Simulation summary

When Br-site Te in tetragonal ordered LiCl<sub>0.5</sub>Br<sub>0.5</sub> (space group P-4m2) (1-in-8 replacement) is calculated with SCAN, the total spin moment m<sub>s</sub> of the cell is 1 Bohr magnetons and the max. atomic spin moment m<sub>s</sub> is 0.452 Bohr magnetons. When Au substituting for Co (10-fold site) in NiCo2Ge2 (space group Pmma) (1 in 12) is calculated with r2SCAN meta-GGA (remark: doubtful), the total spin moment m<sub>s</sub> of the cell is 4.829 Bohr magnetons. We ran DFT (PBEsol) on a neutral F interstitial in RbMgIrCl6 (space group P312) (27-atom cell) and found that its total spin moment m<sub>s</sub> of the cell is 1 Bohr magnetons and its max. atomic spin moment m<sub>s</sub> is 0.216 Bohr magnetons. We ran DFT (PBEsol) on Sn-site Sb in trigonal SrSnF<sub>6</sub> (space group P312) (1-in-6 replacement) and found that its total spin moment m<sub>s</sub> of the cell is 1 Bohr magnetons and its max. atomic spin moment m<sub>s</sub> is 0.222 Bohr magnetons. When Bi-site Ti in rhombohedral GeBi<sub>2</sub>Te<sub>4</sub> (space group R-3m) (1-in-8 replacement) is calculated with r²SCAN+rVV10, the total spin moment m<sub>s</sub> of the cell is 1 Bohr magnetons and the max. atomic spin moment m<sub>s</sub> is 1.002 Bohr magnetons. We ran DFT (PBEsol) on O-site S (2-fold site) in monoclinic Sc<sub>2</sub>V<sub>2</sub>O<sub>7</sub> (space group C2/m) (x_S = 14.3%) and found that its total spin moment m<sub>s</sub> of the cell is 2 Bohr magnetons and its max. atomic spin moment m<sub>s</sub> is 0.747 Bohr magnetons. We ran r²SCAN+rVV10 on Ti substituting for Zr in Hf2Zr2VS10 (space group C2/m) (1 in 4) and found that its total spin moment m<sub>s</sub> of the cell is 2 Bohr magnetons and its max. atomic spin moment m<sub>s</sub> is 1.089 Bohr magnetons. When Y-site Er in double perovskite Ba<sub>2</sub>YSbO<sub>6</sub> (1-in-4 replacement) is calculated with r²SCAN+SOC, the total spin moment m<sub>s</sub> of the cell is 2.951 Bohr magnetons, the max. atomic spin moment m<sub>s</sub> is 2.839 Bohr magnetons and the maximum absolute local orbital moment is 2.777 Bohr magnetons. When Sr-site In in B1 strontium oxide (1-in-16 replacement) is calculated with vdW-DF2 (remark: doubtful), the total spin moment m<sub>s</sub> of the cell is 0.905 Bohr magnetons and the max. atomic spin moment m<sub>s</sub> is 0.245 Bohr magnetons. When Mg substituting for Sc in ScIn2N3 (space group P-3m1) (1 in 4) is calculated with DFT (PBEsol) (remark: doubtful), the total spin moment m<sub>s</sub> of the cell is 0.171 Bohr magnetons and the max. atomic spin moment m<sub>s</sub> is 0.025 Bohr magnetons. We ran DFT (PBEsol) on a neutral missing Pd atom in orthorhombic K<sub>2</sub>PdO<sub>2</sub> (space group Cmc2<sub>1</sub>) (30-atom host supercell) and found that its total spin moment m<sub>s</sub> of the cell is 2 Bohr magnetons and its max. atomic spin moment m<sub>s</sub> is 0.321 Bohr magnetons. We ran PBEsol+SOC on Cu-site Co in wurtzite-stannite copper zinc germanium sulfide (x_Co = 25%) and found that its total spin moment m<sub>s</sub> of the cell is 2.002 Bohr magnetons, its max. atomic spin moment m<sub>s</sub> is 1.745 Bohr magnetons and its maximum absolute local orbital moment is 0.174 Bohr magnetons. When a neutral missing O atom (site 3 of 4) in monoclinic MgZrNb<sub>2</sub>O<sub>8</sub> (space group P2) (48-atom host supercell) is calculated with r²SCAN+D3(BJ), the total spin moment m<sub>s</sub> of the cell is 2 Bohr magnetons and the max. atomic spin moment m<sub>s</sub> is 0.447 Bohr magnetons. When C-site B (5-fold site) in monoclinic calcium carbide-III (1-in-16 replacement) is calculated with DFT (PBEsol), the total spin moment m<sub>s</sub> of the cell is 1 Bohr magnetons and the max. atomic spin moment m<sub>s</sub> is 0.167 Bohr magnetons. When Se-site Sb (site 2 of 2) in orthorhombic Pb<sub>8</sub>SSe<sub>6</sub>Te (space group Cmmm) (1-in-12 replacement) is calculated with r²SCAN+rVV10 (remark: doubtful), the total spin moment m<sub>s</sub> of the cell is 0.333 Bohr magnetons and the max. atomic spin moment m<sub>s</sub> is 0.102 Bohr magnetons. When Se-site As (site 2 of 3) in monoclinic Cs<sub>2</sub>P<sub>2</sub>MnSe<sub>6</sub> (space group P2<sub>1</sub>/c) (x_As = 8.33%) is calculated with r²SCAN+rVV10, the total spin moment m<sub>s</sub> of the cell is 9 Bohr magnetons and the max. atomic spin moment m<sub>s</sub> is 4.552 Bohr magnetons.